Computed values

CuZnAs(1 1 0) surface [F-43m], 10.1 Å film by MS-PBEl -> mean density of states in a window of roughly ±0.2 eV centred on EF 0.255 states/eV per atom
TiRhCu4 [F-43m], point defect Sc_Ti, 1 in 4 by PBEsol -> substitution energy -0.5 eV
double perovskite Sr2AlTaO6 [Fm-3m], Pb substituting for Ta, 1 in 4 by PBEsol -> substitution energy 10.1 eV
PbCd2STe2 [P3m1], (11-20) surface, 11.7 Å film by sX-LDA -> calculated Eg (direct) 1.900 eV
CuBiS2 [Fdd2], (010) surface, 9.7 Å film by optB88-vdW (remark: doubtful: the cells may differ in a second way, such as a distortion that only some of them made, so their differences needn't come from the stated change) -> ionisation energy 4.8 eV
NaLiMnI3Br [P1] by PET-OMat-S (machine-learned potential) -> speed of sound (shear waves, polycrystal) 0.853 km/s, Debye temperature ΘD from the average sound velocity 83.09 K
Tl5Te3 [I4/mcm], point defect S_Te (10-fold site), 1 in 12 by LDA -> mean density of states in a window of roughly ±0.4 eV centred on EF 0.341 states/eV per atom
TaNb2MoS8 [Cm] by r2SCAN+D3(BJ) -> unit cell dimension a 25.08 Å, b 3.291 Å, c-axis lattice parameter 5.720 Å
YRuRhSn(1 1 0) surface [F-43m], 6.9 Å film by PET-MAD-S 1.6 (machine-learned potential) -> surface formation energy 1.5 J m⁻²
WMo4S4Se6 [Cm], 2D sheet, 1 layer by rVV10 -> energy of cleavage 0.4 J m⁻²
Co2Pt2NiRh2 [Pm] by BEEF-vdW -> mean density of states in a window of roughly ±0.4 eV centred on EF 1.333 states/eV per atom, degree of spin polarisation around EF -28.94 %, largest atomic spin magnetic moment 1.890 μ_B
V2Te3, point defect Bi_Te (site 1 of 3) in a sheet, 16.7% Bi by PBEsol (remark: doubtful) -> work function φ 4.5 eV
V3Mo2Ru(1 1 0) surface [P4/mmm], 8.5 Å film by r2SCAN+SOC (remark: doubtful: it includes the strain energy of another functional's geometry) -> surface formation energy 2.9 J m⁻²
Bi2Te2Se(0 0 1) surface [P21/m], 11.9 Å film by HISS -> ionisation energy 4.7 eV
ZrAg5(1 0 0) surface [C2/m], 13.1 Å film by HSE06 -> calculated bandgap 0.0 eV
Ag2Cu [C2/m], point defect In_Ag (site 3 of 3), 1 in 24 by r2SCAN -> unit cell dimension a 4.088 Å, b 4.112 Å, c-axis lattice parameter 16.68 Å, mean dopant–neighbour distance over the 12 closest atoms 2.931 Å, atomic volume change ΔΩ/Ω0 0.703 %
Sc4Ir3Ag(11-20) surface [R-3m], 9.1 Å film by PBEsol -> surface formation energy 1.6 J m⁻²
wolframite-type MgWO4, point defect Er_W, 1 in 4 by r2SCAN (remark: doubtful: it includes the strain energy of another functional's geometry) -> substitution energy 3.8 eV
Ba2AlNbO6 [P4/mmm], point defect Vac_Ba^{0}, 30-atom cell by r2SCAN -> calculated largest energy gap near the Fermi level 0.717 eV, calculated highest occupied to lowest unoccupied eigenvalue gap 0.000 eV
Nb2TaAu2 [Fmmm] by HSE06 -> atomic volume 18 Å³/atom
LaPd5Ag2 [I4/mmm] by PBEsol -> formation energy from the elements -0.4 eV per atom
YSeO3F(0 1 0) surface [P21/m], 10.5 Å film by rev-vdW-DF2 -> ionisation energy 6.8 eV
AlAsSiS [P3m1], sheet, 2 layers by MS-PBEl (remark: doubtful) -> ionisation energy 5.9 eV
YPt2Al [R-3m] by optB88-vdW (remark: doubtful: it includes the strain energy of another functional's geometry) -> formation energy from the elements -1.2 eV per atom